Computed values

According to rev-vdW-DF2, the band of the antisymmetric deformation of CH3 bonded to In and Mo (the lower in wavenumber of 2 such; one mode per cell) at the reacting site after the step InMe3 → InMe2* + Me* on bare Mo(110) surface (1.1 nm² cell) (remark: such values missed their lab check in r2SCAN+rVV10; the product may have lower forms) has a wave number (harmonic) of 1256 cm-1.

According to DFT-PBEsol, the band of the umbrella of CH3 bonded to Si (3 modes per cell) at the reacting site before the step O-SiMe3* + AlMe2(OiPr) → O-AlMe(OiPr)* + SiMe4 (earlier: SiMe3(NMe2) binds at O-H and loses NMe2 as HNMe2) on SiO2(101) (α-cristobalite, 4.9 single silanols/nm²) (1.6 nm² cell) (remark: such values missed their lab check in r2SCAN+rVV10) has a harmonic freq. (intensity-weighted avg.) of 1216 cm-1.

According to r2SCAN+rVV10, the band of the Si-Cl stretch of Cl bonded to Si (mixed with the motion of the slab's own bonds; 3 modes per cell) at the reacting site after the step SiH2Cl2(g) → SiH2Cl* + Cl* (at two bonded surface atoms (bare Si and bare Si)) on Si(110) surface with all other sites capped by H (1.3 nm² cell) (remark: the product may have lower forms) has a harmonic freq. (intensity-weighted avg.) of 533 cm-1 and a ν̃_harm with H replaced by ²H of 526 cm-1.

According to r2SCAN+rVV10, a gain peak (mostly the symmetric N-H stretch of weakly hydrogen-bonded NH2 bonded to two Hf) in the infrared difference spectrum (after less before, reacting groups only, field normal to the surface, 20 cm-1 line width) of the step N-H* + MoO2Cl2 → N-MoO2Cl* + HCl on aminated monoclinic HfO2(001) with 3.8 bridging NH2 and 3.8 bridging OH per nm² (1.1 nm² cell) (remark: such values missed their lab check in r2SCAN+rVV10; the product may have lower forms) has a wave number (harmonic) of 3449 cm-1.

According to PBEsol at r2SCAN's lattice, a Cd–Be defect pair (Cd_Ga–Be_i) in GaN (gallium mononitride) (charge +1, C1 but nearly Cs symmetry, local vibrational mode: the highest of 7, mainly a stretch of N-Be) has a wave number within the harmonic approximation of 935 cm-1.

At the DFT-PBEsol level, the band of the umbrella of CH3 bonded to C (2 modes per cell) at the reacting site after the step Ru(dmbd)(CO)3 → Ru(dmbd)(CO)2* + CO (dmbd = 2,3-dimethylbutadiene) on NH2/NH-terminated β-Si3N4(0001) (6.0 NH2 nm⁻², 6.0 NH nm⁻²) (1.5 nm² cell) (remark: such values missed their lab check in r2SCAN+rVV10; the product may have lower forms) shows a harmonic freq. (intensity-weighted avg.) of 1341 cm-1.